Simulation summary

Ni2Al3 (P-3m1, #164) | DFT (r2SCAN) | formation energy -0.64 eV/atom; vs lab value: formation enthalpy -0.585 eV/atom (298 K)
decomposition of Si3H8* to SiH3SiH2* + SiH3* on Si-terminated Mo3Si(110) with an overlayer of 8.9 Si atoms nm⁻², lateral cell area: 1.35 nm² | optB88-vdW//rev-vdW-DF2 (remark: not checked against measurements) | reaction energy with each species adsorbed separately -1.10 eV
MoHCp(CO)3 adsorbed on Mo(110) precovered with 1.7 (Cp) per nm², lateral cell area: 1.75 nm² | rev-vdW-DF2 (remark: an adsorbed state may be short-lived; it may split as it lands) | Bader net charge Q_ads -2.99 e | adsorption-induced work function shift Δφ -0.12 eV | highest harmonic wavenumber of the adsorbate 3157 cm-1
O_i in a-In-Ga-Zn-O (In:Ga:Zn = 10:1:1), mean over 4 sites with 3 In + 1 Zn around the defect's anion | hybrid DFT (HSE06) (remark: a learned potential made the glass; not checked against measurements; it may sooner change its charge at most sites; a lower hop is often missed) | lowest single-hop barrier (charge -2, the spare oxide ion moves on) 1.16 eV
rhenium (P6_3/mmc, #194), freestanding 1.78-nm-thick (0001)-oriented thin film, 8-layer slab at 300 K, current in the [11-20] direction | PBEsol + non-self-consistent spin-orbit coupling on rescaled r²SCAN geometries (remark: not checked against measurements) | width-normalised Sharvin conductance G_Sh/W 23.1 G₀/nm | conductance per unit cross-section in the ballistic limit 1.00 ×10¹⁵ S/m² | Sharvin conductance per unit area relative to the bulk value 1.03 | electrical conductivity normalized to the bulk value for the same constant relaxation time 1.08
hexagonal 4H-SiC(0001) with one OH per top-layer Si, ordered monolayer of the aminosilane C15H36N2Si (O-H* + R-SiMe2(NMe2) → O-SiMe2R* + HNMe2, R = 11-aminoundecyl) | rev-vdW-DF2 (remark: not checked against measurements; on the hexagonally stacked one of this polytype's two terraces; a small difference, which magnifies errors) | reaction energy per additional molecule as coverage goes from 2.04 to 2.44 nm⁻² (negative if favourable) 0.5 eV | reaction energy per additional molecule as coverage goes from 2.44 to 3.05 nm⁻² (negative if favourable) -1.3 eV
Al7BN8 (Cm, #8), Al-site Er (ErAl), ordered alloy, 4b site with 4 N nearest neighbors at an average distance of 1.90 Å, chemical potentials set to those of the pure elements | rev-vdW-DF2 with HSE06 band edges (remark: not converged with the cell's size; the guest's 4f shell is frozen; not checked against measurements) | formation energy for E_F in the middle of the band gap 1.39 eV | most stable charge state with the Fermi level at midgap 0.00 e
ordered Hf0.5Zr0.5O2 (Cmmm, #65), Zr-site Ce (CeZr) | G₀W₀@r²SCAN + r²SCAN relaxation energies (remark: less sure for a partly filled d or f shell; the host's gap may be too narrow; not converged with the cell's size; not checked against measurements) | ε(0/-) − E_v 3.49 eV
a-InGaZnO (In:Ga:Zn = 2:3:1), O atom (neighbours Ga at 1.85 Å (which has 4 O), In at 2.09 Å (5 O), In at 2.14 Å (4 O); 2.57 Å from the defect) at an O vacancy (charge +2; the missing O was bonded to 3 In; nearest metals In at 2.2 Å, In at 2.4 Å, In at 2.7 Å, Ga at 2.8 Å and Zn at 3.3 Å) | r²SCAN ΔSCF (remark: not checked against measurements; a learned potential made the glass; without the cell's charged background, about 0.2 eV higher per unit of positive charge) | ΔBE(O 1s) relative to the O mean in the defect-free film 0.38 eV
substrate-free GeO2 film (tetragonal rutile, P42/mnm) with (110) orientation and 6 layers of cations, p(2×1), clean surfaces, 1 Si on Ge sites per 36 Å², dopants in the top cation layer | r²SCAN on r²SCAN+rVV10 geometries (remark: not checked against measurements) | solution energy (taking up α-cristobalite and giving off rutile GeO2) 0.814 eV per Si | vacuum-level step change ΔΔE_vac (doped minus undoped, dopant side minus opposite side) 0.12 eV
substitutional F on the O site in amorphous Ga-Zn-O (Ga:Zn = 1:2), O site, d(O–Ga) = 1.86, 1.88 Å and d(O–Zn) = 1.96 Å in the pristine structure, E_F = E_CBM, chemical potentials from ½F2 and ½O2 | HSE06 (relaxed in HSE06) (remark: a learned potential made the glass; not checked against measurements; one site in one model) | charged-state formation energy (q = +1) -0.11 eV | charged-state formation energy (q = -1) 0.70 eV
gallium at the coincidence-lattice interface of copper (111) with the titanium-terminated (111) face of TiN, solute occupying the most open Cu site, one per 0.66 nm², surface cells matched 4:3, rotated by 30°, TiN strained -2.4% and -2.4% | DFT (r2SCAN) (remark: not checked against measurements; an idealized interface, with no sites tried inside the TiN) | E_seg relative to a substitutional site in bulk Cu (negative if bound) -0.14 eV
one N atom on suspended single-layer 1H-MoS2 with one upper-face S replaced by O, at its lowest-energy site | HSE06-D3(BJ) on r²SCAN+rVV10 geometries (remark: bonds of the sheet break open) | net spin magnetic moment μ_s 1 μ_B | calculated gap between the highest occupied and lowest unoccupied states at Γ for a sheet supercell of 81 atoms 1.41 eV
m-zirconium oxide, F-La pair (FO–LaZr), charge +1, spin 1/2, on the O site with 3 Zr at a mean 2.09 Å, about C1 symmetry, nucleus: Zr with 7 O at 2.03 to 2.47 Å, 2.06 Å from the atom with the most spin | r²SCAN on HSE06 geometries (remark: a lower, rearranged state exists; the isotropic part lacks core polarization; in a test radical the isotropic part was over 25% off the all-electron value) | ⁹¹Zr anisotropic hyperfine coupling constant b (A∥ = a + 2b) 0.74 MHz
α-cristobalite SiO2(101) with 4.9 NH2 per nm², etch step (*O)3SiF + HF(g) → (*O)2SiF2 + *OH (HF breaking the Si-O back bond), 1.63 nm² cell | r²SCAN+rVV10 (remark: this method missed its lab check on barriers; the surface is metastable, as it has a lower form) | activation energy from the adsorbed state 1.40 eV | transition-state energy relative to the separated reactants 0.72 eV | ΔE‡_rev 0.69 eV
zircon-type ZrSiO4, Si-site Mo (MoSi), μ_i = μ_i(pure element) for every species | rev-vdW-DF2 with HSE06 band edges (remark: not checked against measurements) | formation energy for E_F in the middle of the band gap 5.08 eV | most stable charge state with the Fermi level at midgap 1 e
Si-O bond-breaking step in wet etching of SiGe (modeled by the Si(GeH3)3-OH cluster) by liquid water, associative reaction in pure water with 3 more waters included explicitly | ωB97M-V/C-PCM//B3LYP-D4 (remark: this method missed its lab check) | largest free energy barrier at 25 °C measured from the reactants or any preceding minimum 87.8 kJ mol⁻¹ | per-bond log10 TST rate (rate in s⁻¹) in water alone at T = 25 °C -2.6
amorphous indium-gallium oxide (2:1 In:Ga), O atom (bonded to 2 In and 1 Ga; 3.99 Å from the defect) at an O vacancy with one H 4.1 Å away (charge -1; as H on metal; the missing O was bonded to 1 In and 2 Ga; the metals nearest to the vacant site are In at 1.6 Å, In at 1.6 Å, In at 2.9 Å, In at 3.2 Å and Ga at 3.5 Å) | DFT (r2SCAN) (remark: not checked against measurements; a learned potential made the glass; metals trap two of the electrons, and in HSE06 such forms are almost never as stable as charge +1; without the cell's charged background, about 0.2 eV higher per unit of positive charge; with the core hole its sign may differ) | initial-state O 1s binding energy relative to the average for oxygen in the defect-free film -0.42 eV | O 1s binding energy shift without final-state effects, relative to the same atom in the absence of the defect -0.21 eV
2H-MoSe2 (P63/mmc), interstitial Co | r²SCAN+rVV10 with HSE06 band edges (remark: a lower state may be missing; a charge may not be stable) | ZPL for capture of a valence-band hole (initial charge state 0) 0.76 eV | lattice relaxation energy for hole capture by the 0 charge state 0.18 eV | mean phonon energy of the q → q + 1 hole-capture transition with q = 0 28 meV | Huang–Rhys factor (lower bound) for hole capture in the 0 charge state 6.3 | classical nonradiative hole-trapping barrier (defect charge 0 before capture) 0.47 eV | emission linewidth at 300 K for hole capture by the 0 charge state 0.24 eV
single Ni-for-Si substitution 4.6 Å deep in the Si/Ti-terminated C54-TiSi2(131) slab, axis convention a < b < c | rev-vdW-DF2 | vertical position of Ni above the clean surface's outermost atoms -4.55 angstrom | deviation of the nickel atom from the regular lattice position 0.04 angstrom | Ni–Si nearest-neighbour distance 2.43 angstrom | Ni–Ti nearest-neighbour distance 2.59 angstrom | net charge on nickel (Bader partitioning) -0.55 e | maximum atomic displacement d_max in the host 0.19 angstrom
sapphire (aluminium oxide), C-Zn pair (CAl–ZnAl), charge +3, spin 3/2, about C3 symmetry, nucleus: O with 3 Al at 1.86 to 1.94 Å, with the most spin, mean of 3 alike | r²SCAN on HSE06 geometries (remark: a state with opposed spins is lower; the ground state is unsure) | eQV_zz/h at the ¹⁷O nucleus -11.8 MHz | atomic spin population (Voronoi partitioning) 0.709 electrons
a-InGaZnO (In:Ga:Zn = 1:3:6), O atom (bonded to 4 Zn; 3.59 Å from the defect) at an O vacancy holding one H (charge +1; as H on metal; the missing O was bonded to 1 Ga and 3 Zn; nearest metals Zn at 1.7 Å, Zn at 2.1 Å, Ga at 2.7 Å, Zn at 2.7 Å and Ga at 3.5 Å) | HSE06 on r²SCAN geometries (remark: such values missed their lab check; a learned potential made the glass) | nuclear quadrupole coupling constant C_Q of ¹⁷O 2.18 MHz
TiN/o-ZrO2/TiN stack in short circuit ((001)-oriented Pca2_1 film, Ti-terminated (111) electrodes), 8 cation planes thick, rock-salt TiN strained to fit the film, abrupt single-domain model, polarization counted from cubic fluorite, with 1/2 O removed and 1/2 N added for each outermost cation at its top interface, polarized away from the top interface | PBEsol with a finer k-mesh on r²SCAN+rVV10 geometries (remark: the same calculation in HSE06 missed its lab check; a band edge is near the Fermi level in r2SCAN+rVV10, so carriers may spill into the film; electrons in the film probably pin an interface's barrier) | conduction-band offset from the electrode Fermi level (P away from the interface) 0.82 eV | electron barrier height for polarization directed toward the interface 0.23 eV | Φ_p (P pointing away from the interface) 3.04 eV | Schottky barrier for holes Φ_Bp (P toward the contact) 3.63 eV
H interstitial near the interface of pseudomorphic Al0.5Ga0.5N with GaN(0001), z = 5.1 Å into the GaN from interface 2, GaN N face (000-1) against Al0.5Ga0.5N, coordination 1 N (q = +1) and 3 Ga (q = -1) | hybrid DFT (HSE06) (remark: one site in one model; shallow levels aren't counted; its depth differs with its charge) | lowest-energy charge state with the Fermi level at the GaN valence band edge 1 e | q (E_F at GaN CBM) -1 e
β-trisilicon tetranitride, Al-Mg pair (AlSi–MgSi), charge 0, spin 1/2, about C1 symmetry, nucleus: N with 3 Si at 1.72 to 1.74 Å, 2.75 Å from the atom with the most spin, mean of 2 alike | hybrid DFT (HSE06) | smallest-magnitude principal value of the ¹⁴N hyperfine tensor 0.66 MHz | ¹⁴N A-tensor eigenvalue of intermediate magnitude 0.77 MHz | A(¹⁴N) principal value (largest in magnitude) 5.62 MHz | core-polarization contribution to the ¹⁴N isotropic hyperfine coupling constant -1.51 MHz
interface-adjacent O vacancy for o-HfO2(100) on a-SiO2, 1.9 Å deep in the a-SiO2 layer measured from interface 1, bonded to 2 Si | HISS (remark: one site in one model; a metastable level in HSE06; the same calculation in HSE06 missed its lab check) | trap energy above the o-HfO2 valence band maximum, +1/0 transition 0.97 eV
B on Si's site with added H near the interface of pseudomorphic Si0.75Ge0.25 on Si(001), 7.5 Å into the Si from interface 1 | hybrid DFT (HSE06) (remark: one site in one model; one charge is only metastable; the passivant doesn't stay bonded at the defect; this method missed its lab check) | trap energy E_T − E_V for the 0/-1 transition, with respect to the Si0.75Ge0.25 valence band 1.67 eV | trap energy E_T − E_V for the 0/-2 transition, with respect to the Si0.75Ge0.25 valence band 1.06 eV
Ge diffusion along the (10-11)[1-210] symmetric tilt grain boundary in hcp Ru | DFT (r2SCAN) (remark: this method missed its lab check) | segregation energy relative to the most stable site in bulk Ru (negative = favourable) -0.71 eV
bixbyite yttrium(III) oxide, Y-site Sn (SnY), charge 0, spin 1/2, on the Y site with 6 O at a mean 2.28 Å, about S6 symmetry, nucleus: Sn with 6 O at 2.27 to 2.28 Å, part of the defect and with the most spin | r²SCAN on HSE06 geometries (remark: this charge is never the stable one; the isotropic part lacks core polarization) | Fermi contact term of the ¹¹⁹Sn hyperfine interaction -23794 MHz | anisotropic part (A∥ − a)/2 of the ¹¹⁹Sn hyperfine interaction -8.46 MHz
Al2O3 on Al0.25Ga0.75N(0001), O atom (bonded to 3 Al at 1.74 to 1.90 Å; 2.2 Å from the defect's centre; 3.0 Å into the amorphous Al2O3 from the interface at the Ga face (0001) of Al0.25Ga0.75N) at an O vacancy (charge 0; 3.6 Å into the amorphous Al2O3 from the interface at the Ga face (0001) of Al0.25Ga0.75N) in a stack | PBEsol ΔSCF on HSE06 geometries (remark: atoms' shifts narrowly missed their lab check; one small model of the interface; the glass has partly ordered) | O 1s CLS vs. mean BE inside defect-free a-Al2O3 -0.45 eV | O 1s binding energy shift due to initial-state effects, relative to the line averaged over the interior of the amorphous Al2O3 before the defect is introduced -0.40 eV | screening contribution to the O 1s binding-energy shift with respect to the average inside the a-Al2O3 without the defect -0.05 eV
periodic bulk crystal of LaCl3 (P63/m), etch reaction LaCl3(s) + 3 iPrOH(g) → La(OiPr)3(g) + 3 HCl(g) | HSE06-D3(BJ)//r²SCAN+rVV10 (remark: only r2SCAN+rVV10 has a lab check's verdict) | overall reaction energy per atom removed 5.47 eV
[Co(C8H4O4)(H2O)5] dissolved in water, octahedral, quartet, ligand bound by 1 carboxyl O; ligand, in any protonation state: phthalate | ωB97M-V/SMD//B3LYP-D4 with no outer waters | Co–O(carboxyl) Wiberg bond index 0.20 | lowest Co–O(H2O) WBI 0.15 | Co–H₂O Wiberg bond order (highest value) 0.17